r²SCAN predicts that monoclinic Ta2Ti3N4 [C2] has a B_0 of 290 GPa.

HSE gives orthorhombic VScLiO4 [Cmcm] a calculated smallest direct band-gap energy E_g,dir of 2.62 eV.

r2SCAN+rVV10 predicts that monoclinic MoFeBi2O7 [Cc] has a maximum magnetic moment on an individual atom of 3.60 μB, a volume magnetization μ_0M of 0.00 T and a ferromagnetic stabilization energy relative to the lowest competing magnetic order of -72 meV per magnetic atom.

r²SCAN predicts that monoclinic IrYLaO5 [C2/m] has a mass density of 7.43 g/cc, an energy above the convex hull of competing phases of 78 meV atom⁻¹ and a cohesive energy of 6.34 eV atom⁻¹.